DFT results

the (010) Al<sub>2</sub>MgSiN<sub>4</sub> surface [Pc] was studied in r2SCAN meta-GGA (remark: on (010), C next to Al, H to N), where its DFT-r2SCAN energy of side-by-side CH<sub>4</sub> dissociation products equals -1.37 eV.

the (118) Fe<sub>2</sub>Mn<sub>4</sub>V<sub>5</sub> surface [I4/mmm] was studied in r2SCAN meta-GGA, where its work function Φ equals 3.79 eV.

the (001) MoTa<sub>7</sub>SnLa<sub>7</sub>O<sub>32</sub> surface [P1] was studied in r2SCAN meta-GGA (remark: may be polar), where its surface energy γ equals 0.98 J m-2.

VSrTlO<sub>5</sub> [C2/c] was studied in r2SCAN meta-GGA, where its compression modulus equals 83 GPa.

Within r²SCAN+U+rVV10, copper(II) aluminate [I4<sub>1</sub>/amd] is found to have a maximum magnetic moment on an individual atom of 0.75 μB, a saturation magnetic polarisation J<sub>s</sub> of 0.00 T and an energy by which FM order is favored over the best competing order of -4 meV per magnetic atom.

Within r²SCANh, ReZn<sub>16</sub>P<sub>7</sub>N<sub>24</sub> [Pm] is found to have a mean atomic volume of 10.6 Å³ per atom.

Within DFT (PBEsol), Hg<sub>2</sub>Ta<sub>3</sub>C<sub>2</sub> [R-3m] is found to have a net spin moment of 0.00 μB per atom.

Within r2SCAN meta-GGA, AcY<sub>2</sub>Se<sub>4</sub> [Cmcm] is found to have a mean atomic volume of 28.0 Å³ per atom.

Within r²SCAN+rVV10, TiLi<sub>2</sub>S<sub>3</sub> [C2/m] is found to have a compression modulus of 57 GPa.

Sr<sub>3</sub>TlNaO<sub>4</sub> [R-3m] was studied in the study of doping limits (r²SCAN+rVV10, against HSE06's band edges), where its n-type pinning energy below the CBM equals 0.98 eV.

Within HSEsol, cesium praseodymium gold sulfide (Cs17Pr18AuS36) [No. 156] is found to have a formation energy of -1.99 eV atom⁻¹.

Within r2SCAN meta-GGA, Zn<sub>2</sub>Ir<sub>5</sub>NbTa [C2/m] is found to have a net spin moment of 0.00 μB per atom.